| formula | space group | lab value | functional | result |
|---|---|---|---|---|
| Ba3Ga4O9 | C2 | - | r2SCAN | density 4.93 g/cm³; energy above competing phases 72 meV/atom; cohesive energy 5.11 eV/atom |
| RbLi2BaH5 | P4/mmm | - | PBE | density 2.93 g/cm³; energy above competing phases 40 meV/atom; cohesive energy 2.29 eV/atom |
| C49-titanium disilicide | - | density = 3.9 g/cm³ (C49) | r2SCAN | density 4.07 g/cm³; energy above competing phases -16 meV/atom; cohesive energy 5.22 eV/atom; states at Fermi level 0.24 per eV per atom |
| NiFeS | Cmcm | - | r2SCAN+rVV10 | density 5.39 g/cm³; cohesive energy 4.60 eV/atom; states at Fermi level 0.419 per eV per atom |
| Mn2Fe2Co | P4/nmm | - | r2SCAN | density 7.65 g/cm³; cohesive energy 4.18 eV/atom; states at Fermi level 0.498 per eV per atom |
| Li2SiS3 | Cc | Li2SiS3 (equilibrium orthorhombic, Cmc21): density = 1.97 g/cm³ (calculated from lattice parameters) | r2SCAN+rVV10 | density 1.99 g/cm³; cohesive energy 4.09 eV/atom |
| LiAl(CO3)2 | C2/c | - | r2SCAN+rVV10 | density 2.85 g/cm³; energy above competing phases 42 meV/atom; cohesive energy 5.89 eV/atom |
| Li2ThTeO6 | P42/m | - | r2SCAN | density 6.28 g/cm³; energy above competing phases 56 meV/atom; cohesive energy 5.22 eV/atom |